DFT-PBE predicts that Pd4FeLa (Cmmm, #65) has a volume of 18.4 Å³/atom.
DFT-r2SCAN gives TiCs2O3 (Cmcm, #63) a net magnetic moment of 0.00 μB/atom.